Computed values

When ZrMn2Ti3Nb3Au3 (Cmm2) is calculated with PBEsol, the electronic DOS in a window of about ±0.4 eV centered on the Fermi energy is 0.955 states/eV per atom, the degree of spin polarisation around EF is -7.44 %, the highest zone-center phonon frequency of the computed cell is 258.5 cm-1, the largest single-site spin moment (m_max) is 2.446 μB and the alloy formation enthalpy from the P4mm parent compounds MnTiNbAu and ZrTiNbAu is 33.21 meV per atom.
When PdPtTe10 (P-1) is calculated with PBEsol, the electronic DOS in a window of about ±0.4 eV centered on the Fermi energy is 0.463 states/eV per atom, the G_Hill is 20.46 GPa, the VRH-averaged elastic modulus E is 53.69 GPa, the highest zone-center phonon frequency of the computed cell is 163.9 cm-1, the alloy formation enthalpy from the C2/m parent compounds PtTe5 and PdTe5 is -0.173 meV per atom and the νH is 0.312.
We ran LDA on Rh3P2 (P-4m2) and found that its electronic DOS in a window of about ±0.4 eV centered on the Fermi energy is 0.581 states/eV per atom.
When Ta2Ru3VN6 (P-6m2) is calculated with optPBE-vdW, the electronic DOS in a window of about ±0.4 eV centered on the Fermi energy is 0.836 states/eV per atom.
We ran HSE06 on Sr2Ni2In5Sn (C2) and found that its electronic DOS in a window of about ±0.4 eV centered on the Fermi energy is 0.397 states/eV per atom.
When AgSbSn (Pmc21) is calculated with rev-vdW-DF2, the electronic DOS in a window of about ±0.4 eV centered on the Fermi energy is 0.404 states/eV per atom.
When SrCa3Mg6Ga2 (R3m) is calculated with PBEsol, the electronic DOS in a window of about ±0.4 eV centered on the Fermi energy is 0.633 states/eV per atom.
We ran LDA on Mo6IrPt (Pm-3) and found that its electronic DOS in a window of about ±0.4 eV centered on the Fermi energy is 1.056 states/eV per atom and its alloy formation enthalpy from the Pm-3n parent compounds Mo3Ir and Mo3Pt is 7.686 meV per atom.
When Hg3Ga3Sb2AsTe3 (Cm) is calculated with PBEsol (remark: doubtful: it relaxed to a cell whose proportions differ from the given one's by over 8%), the electronic DOS in a window of about ±0.4 eV centered on the Fermi energy is 0.069 states/eV per atom and the alloy formation enthalpy from the R3m parent compounds HgGaSbTe and HgGaAsTe is -1.075 meV per atom.
We ran PBEsol on Sc3CoNiZn (I4/mmm) and found that its electronic DOS in a window of about ±0.4 eV centered on the Fermi energy is 0.674 states/eV per atom, its G_Hill is 45.28 GPa, its VRH-averaged elastic modulus E is 119.1 GPa, its highest zone-center phonon frequency of the computed cell is 283.1 cm-1, its alloy formation enthalpy from the P4/mmm parent compounds Sc3Co2Zn and Sc3Ni2Zn is 3.498 meV per atom and its νH is 0.315.
We ran SCAN on IrO2 (Pa-3) and found that its electronic DOS in a window of about ±0.4 eV centered on the Fermi energy is 0.612 states/eV per atom.
We ran PBEsol on Ta5Ni (P-1) and found that its electronic DOS in a window of about ±0.4 eV centered on the Fermi energy is 0.892 states/eV per atom and its highest zone-center phonon frequency of the computed cell is 192.1 cm-1.
We ran r2SCAN on WV2Cr (P4mm) and found that its electronic DOS in a window of about ±0.4 eV centered on the Fermi energy is 0.929 states/eV per atom and its highest zone-center phonon frequency of the computed cell is 332.6 cm-1.
We ran r2SCAN on merenskyite (PdTe2) and found that its electronic DOS in a window of about ±0.4 eV centered on the Fermi energy is 0.453 states/eV per atom.
We ran r2SCAN on NaLi2S9 (Imm2) and found that its electronic DOS in a window of about ±0.4 eV centered on the Fermi energy is 0.171 states/eV per atom and its highest zone-center phonon frequency of the computed cell is 567.4 cm-1.
We ran SCAN on CrHfAs2 (P-3m1) (+2% biaxial strain in the (0001) plane) and found that its electronic DOS in a window of about ±0.4 eV centered on the Fermi energy is 0.446 states/eV per atom and its largest single-site spin moment (m_max) is 3.264 μB.
When CaPd2As4 (I4/mmm) is calculated with rev-vdW-DF2, the electronic DOS in a window of about ±0.4 eV centered on the Fermi energy is 0.391 states/eV per atom and the highest zone-center phonon frequency of the computed cell is 269.4 cm-1.
When WTiMo2Te8 (Pmm2) (at 2 GPa) is calculated with HSE03+SOC, the electronic DOS in a window of about ±0.4 eV centered on the Fermi energy is 0.321 states/eV per atom.
When VNi2Al2Ga (I4/mmm) is calculated with r2SCAN, the electronic DOS in a window of about ±0.4 eV centered on the Fermi energy is 0.491 states/eV per atom, the highest zone-center phonon frequency of the computed cell is 390.8 cm-1 and the alloy formation enthalpy from the P4/mmm parent compounds VNi2Al3 and VNi2Ga3 is -19.93 meV per atom.
When BaSrRh4Ge2As2 (Amm2) is calculated with revTPSS, the electronic DOS in a window of about ±0.4 eV centered on the Fermi energy is 0.452 states/eV per atom.
We ran r2SCAN on Mg2Ni4As3P (Amm2) and found that its electronic DOS in a window of about ±0.4 eV centered on the Fermi energy is 0.442 states/eV per atom and its highest zone-center phonon frequency of the computed cell is 411.0 cm-1.
When Ta3NbPd8 (C2/m) is calculated with r2SCAN, the electronic DOS in a window of about ±0.4 eV centered on the Fermi energy is 0.573 states/eV per atom, the highest zone-center phonon frequency of the computed cell is 211.4 cm-1 and the alloy formation enthalpy from the Immm parent compounds TaPd2 and NbPd2 is 0.143 meV per atom.
When Mo2CuAl9 (P312) is calculated with r2SCAN+SOC, the electronic DOS in a window of about ±0.4 eV centered on the Fermi energy is 0.450 states/eV per atom.
We ran PBEsol on Pt3AuAl8 (Pm-3m) and found that its electronic DOS in a window of about ±0.4 eV centered on the Fermi energy is 0.368 states/eV per atom.
When HfGeSe4 (I41/a) is calculated with r2SCAN, the electronic DOS in a window of about ±0.4 eV centered on the Fermi energy is 0.230 states/eV per atom.
We ran HSE12s on IrSi2 (Pnnm) and found that its electronic DOS in a window of about ±0.4 eV centered on the Fermi energy is 0.238 states/eV per atom.
When InGeGaSe3 (Fmm2) is calculated with WC, the electronic DOS in a window of about ±0.4 eV centered on the Fermi energy is 0.314 states/eV per atom.
We ran r2SCAN on Ca2IrInN (P4/mmm) and found that its electronic DOS in a window of about ±0.4 eV centered on the Fermi energy is 0.447 states/eV per atom.
When Mo3WN2 (Pmm2) is calculated with HSE06, the electronic DOS in a window of about ±0.4 eV centered on the Fermi energy is 0.295 states/eV per atom, the highest zone-center phonon frequency of the computed cell is 618.5 cm-1 and the alloy formation enthalpy from the Pmmn parent compounds Mo2N and W2N is -11.04 meV per atom.
When SrNi2Si2N (Fmmm) is calculated with HSE06, the electronic DOS in a window of about ±0.4 eV centered on the Fermi energy is 0.258 states/eV per atom.
When Ba2SrMg (Cmmm) is calculated with optB86b-vdW, the electronic DOS in a window of about ±0.4 eV centered on the Fermi energy is 1.322 states/eV per atom.
We ran r2SCAN on Y5B (C2/m) (remark: doubtful: this method may have relaxed the cell to another structure than the given one) and found that its electronic DOS in a window of about ±0.4 eV centered on the Fermi energy is 1.441 states/eV per atom and its highest zone-center phonon frequency of the computed cell is 459.1 cm-1.